We ran r²SCAN+rVV10 on TiTaSe4 (space group P2/m) and found that its DOS at EF with SOC is 0.39 per eV per atom.

We ran r²SCAN+rVV10 on Y4C2Se (space group R-3m) and found that its exfoliation energy normalised by in-plane area is 105.3 meV/Å², its energy per atom required to isolate a layer from the bulk is 178 meV per atom, its exfoliation energy for a more favorable stacking order is 114.5 meV/Å², its N(EF) of the monolayer is 0.67 per eV per atom and its work function of the layer is 3.72 eV.

We ran DFT-r2SCAN on a NiGaCr4Se8(111) slab (space group F-43m) (half a layer of Cr termination above Ga, from the bulk band edges) and found that its electron affinity is 4.6 eV.

We ran DFT-r2SCAN on a LaAu2(10-10) slab (space group P6/mmm) (Au termination above La) and found that its surface energy is 1.1 J m-2.

When the (111) surface of Y3Pd5 (space group Cmcm) (ending in Pd over YPd) is calculated with DFT-r2SCAN, the isotropic part of the surface stress tensor (positive for tension) is 1.9 N/m.

When a Vac_{P} center in HfP2S6 (space group Fdd2) is calculated with r²SCAN+rVV10 with HSE06 band edges, the ZPL position for hole capture by a center of charge -1 is 1.71 eV, the structural relaxation energy after a defect of charge -1 captures a hole is 0.48 eV, the avg. phonon energy (h⁺ capture at q = -1) is 41 meV, the classical NMP hole-capture barrier (initial charge state -1) is 0.80 eV, the luminescence band maximum for radiative capture of a hole by the defect with charge -1 is 1.24 eV and the luminescence band width at 300 K for capture of a hole by the defect with charge -1 is 0.41 eV.

We ran r²SCAN with HSE06 band edges on a Vac_{O} center in Ag3NSeO3 (space group R3c) (in equilibrium with the phases into which the crystal would decompose) (remark: further charges may be stable) and found that its energy of defect formation with the Fermi level at the gap centre is -0.05 eV.

We ran DFT-HSE06 on Te_{Si}-C_{i} in diamond cubic elemental silicon (space group Fd-3m) and found that its binding energy of the complex (> 0 is attractive) for Te_{Si}^{2+} + C_{i}^{0} ⇌ (Te_{Si}-C_{i})^{2+} is 0.87 eV.

We ran DFT-r2SCAN on a W2MoCoB3(001) slab (space group Cmcm) (MoB termination above WB and, on the other side, WB termination above Co) and found that its average surface energy is 3.73 J m-2 and its mean surface stress (fxx + fyy)/2 (tension positive) is 2.7 N/m.

When a B_{O} center in hafnon (hafnium(IV) silicate) is calculated with DD-RSH-CAM (remark: further charges may be stable), the luminescence band width at 300 K for capture of a hole by the defect with charge 0 is 0.94 eV.

When Se_{As}-Vac_{As} in zinc-blende gallium monoarsenide (space group F-43m) is calculated with DFT-HSE06 (remark: the host may rearrange around Se_As–v_As(0); Se_As–v_As can rearrange into a lower defect), the total magnetic moment in charge state 0 is 0 μB.

We ran r²SCAN+rVV10 with HSE06 band edges on P on S's site in Se2S (space group C2) and found that its zero-phonon line for electron capture in charge state 0 is 1.23 eV, its lattice reorganization energy λ (e⁻ capture, initial q = 0) is 0.17 eV, its average phonon energy for electron capture in charge state 0 is 23 meV, its lower bound on the Huang–Rhys factor S for electron capture in charge state 0 is 7.3, its classical electron capture barrier ΔEb (initial charge 0) is 1.66 eV and its photoluminescence peak energy for radiative recombination of a conduction-band electron with the defect in charge state 0 is 1.06 eV.

When an Er5Mg24(100) slab (space group I-43m) (2 Mg termination above 2 Er) is calculated with DFT-r2SCAN, the surface energy is 1.0 J m-2.

We ran DFT-r2SCAN on the (110) surface of Cu (space group Fm-3m) (ending in half a plane of Cu over Cu) and found that its E_vac − EF is 4.5 eV. Experimentally, it has a work function of 4.7 eV (fcc, (110) face).

We ran DFT-r2SCAN on a Zr4PSe5(100) slab (space group C2/m) (2 Se termination above Zr) and found that its isotropic part of the surface stress tensor (positive for tension) is 0.3 N/m.

We ran DFT-HSE06 on a Ba_{Zr} center in monoclinic zirconium(IV) oxide (remark: the host may rearrange around Ba_Zr(0)) and found that its (0/2-) thermodynamic transition level above the valence band edge is 1.59 eV and its (0/2-) thermodynamic transition level below the conduction band edge is 3.62 eV.

When an O_{F} center in SrTaF7 (space group P21/m) (site 4f at 0.19 0.08 0.64) is calculated with r²SCAN with HSE06 band edges, the number of unpaired electrons (q = +2) is 1, the number of unpaired electrons (q = +1) is 0.00, the number of unpaired electrons (q = 0) is 1 and the number of unpaired electrons (q = -1) is 0.00.

When a Sr4Ti3IrO12(100) slab (space group P4/m) (2 O termination above Sr2Ti2O2, from the bulk band edges) is calculated with DFT-r2SCAN, the ionization potential is 5.3 eV.

When a Ni2Ga3(01-11) slab (space group P-3m1) (Ga termination above Ni) is calculated with DFT-r2SCAN, the E_vac − EF is 4.5 eV.

We ran DFT-r2SCAN on a neutral Ba vacancy in BaBPO5 (space group P3121) (Ba-rich) and found that its ΔEf is 11.6 eV.

We ran DFT-r2SCAN on a TbCr4Al8(101) slab (space group I4/mmm) (TbCr2Al2 termination above Al) and found that its E_vac − EF is 3.9 eV.

We ran r²SCAN+rVV10 with HSE06 band edges on a Ba_{Rb} center in Rb2AgAs3Se6 (space group P21/c) (site 4e at 0.28 0.63 0.61, in the growth that favours it most) (remark: further charges may be stable) and found that its energy of defect formation with the Fermi level at the gap centre is 0.69 eV.

When a Rb2Li2GeO4(010) slab (space group P-1) (Li termination above Rb, O and O) is calculated with DFT-r2SCAN, the Δz of surface Li (positive away from the slab center) is -2.34 Å.

We ran DFT-HSE06 on a S_{N} center in molybdenum dinitride (space group P63/mmc) and found that its (+/0) thermodynamic transition level above the valence band edge is 1.52 eV and its (+/0) thermodynamic transition level below the conduction band edge is 0.05 eV.

When a åkermanite-type Sr2CoSi2O7(100) slab (O termination above Sr) is calculated with r²SCAN+U, the local magnetic moment of the topmost Co atoms is 2.41 μB.

When a Zr_{i} center in zirconium titanate (space group P2/c) is calculated with r²SCAN with HSE06 band edges (remark: further charges may be stable), the number of unpaired electrons (q = +4) is 0.00, the number of unpaired electrons (q = +2) is 0.00, the number of unpaired electrons (q = +1) is 1 and the number of unpaired electrons (q = 0) is 0.00.

When N on Ga's site in La2GaN3 (space group C2/c) is calculated with r²SCAN with HSE06 band edges, the number of unpaired electrons (q = +2) is 0.00, the number of unpaired electrons (q = 0) is 0.00, the number of unpaired electrons (q = -1) is 1 and the number of unpaired electrons (q = -2) is 0.00.

We ran r²SCAN with HSE06 band edges on a Li_{Ca} center in okayamalite (Ca2SiB2O7) (remark: further charges may be stable) and found that its (0/-) thermodynamic transition level above the valence band edge is 2.01 eV and its (0/-) thermodynamic transition level below the conduction band edge is 5.71 eV.

We ran r²SCAN with HSE06 band edges on a Se_{As} center in Ca5Ga2As6 (space group Pbam) (site 4h at 0.16 0.1 0.5, in the growth that favours it most) and found that its formation energy E_f of the defect with charge +1 for a Fermi level at the top of the valence band is 0.59 eV, its formation energy E_f of the defect with charge 0 for a Fermi level at the top of the valence band is 1.12 eV and its formation energy E_f of the defect with charge -1 for a Fermi level at the top of the valence band is 1.64 eV.

We ran DFT-HSE06 on a barium copper tin selenide(011) slab (space group Ama2) (Se termination above 2 Cu, from the bulk band edges) and found that its ionization potential is 5.6 eV.

When a L12 Sc3In(100) slab (ScIn termination above 2 Sc and, on the other side, 2 Sc termination above ScIn) is calculated with DFT-r2SCAN, the average surface energy is 1.25 J m-2 and the mean surface stress (fxx + fyy)/2 (tension positive) is 1.3 N/m.

When migration of the O vacancy in Ba2Al6O11 (space group Pnnm) (ion charge: -2, path: the easiest) is calculated with r²SCAN on a learned potential's paths, the barrier height for migration is 1.41 eV.